We ran PBEsol on HSE06 geometries on substitutional Fe on the La site in hexagonal lanthanum(III) oxide (charge +3, spin 2, about C1 symmetry, nucleus: La with 7 O at 2.31 to 2.71 Å, 6.01 Å from the atom with the most spin) (remark: hardly checked against measurements for such a metal; this charge is never the stable one; a lower, rearranged state exists; not a gapped ground state in this method; the isotropic part lacks core polarization) and found that its isotropic HFCC for lanthanum-139 is -5.16 MHz and its ¹³⁹La dipolar hyperfine term A$_{dip}$ (A∥ = A$_{iso}$ + 2A_dip) is 8.29 MHz.